Computed values

When O3 adsorbed on fluorinated rutile SnO2(110), with 4.7 terminal F and 4.7 bridging F per nm² (coverage 0.78 per nm², intact) is calculated with r2SCAN+rVV10, the shortest nonbonded distance from adsorbate O to surface Sn is 3.29 Å and the largest change in O-O bond length on adsorption is 0.002 Å.